Calculated properties

Calculations on S at the Σ11 (332)[1-10] symmetric tilt grain boundary in bcc Mo (one impurity atom per 0.93 nm²) with DFT-r2SCAN (remark: not checked against measurements) yield a free-surface segregation energy from a substitutional site in bulk Mo (negative if bound) (solute at its most stable site on either fracture surface) of -4.51 eV.